DFT results

formula	case	method	remark	vertical level above valence band of 4H-SiC (charge +1 to 0) [eV]	relaxation energy after the vertical transition (charge +1 to 0) [eV]	vertical level above valence band of 4H-SiC (charge 0 to +1) [eV]	relaxation energy after the vertical transition (charge 0 to +1) [eV]	mass-weighted displacement ΔQ between the charge states (+1/0) [amu^½ Å]
Si vacancy near the 4H-SiC/nitrided SiO$_{2}$ interface, polar faces	5.8 Å into the 4H-SiC from interface 1, the Si face, (0001), of 4H-SiC against nitrided SiO2, at a site bonded to 4 C	HSE06	one site in one model; the defect moves or rebonds away from this site; includes a wider rearrangement of the stack; this method missed its lab check	2.48	0.52	1.44	0.53	1.8